| Compound | Symmetry | Theory | Remark | Cell volume per atom [Å³ per atom] |
|---|---|---|---|---|
| AgZnVS3O | P1 | PBEsol+U | doubtful: this method may have relaxed the cell to another structure than the given one | 20 |